Calculated properties

RuCl(CO)3(a) + AlH3Cl(a) → RuHCl(CO)3(a) + AlH2Cl(a) on a Ru(0001) surface by rev-vdW-DF2 (remark: this method missed its lab check; only an estimate, as no saddle converged) → activation energy relative to the separately adsorbed reactants 1.14 eV
reaction Mo(Cp)* + O* → Mo* + cyclo[CH(O)CHCHCHCH]* on Mo(111) by RPBE//rev-vdW-DF2 (remark: a lower path, on which other bonds change too, may exist; only an estimate, as no saddle converged) → activation energy relative to the separately adsorbed reactants 3.56 eV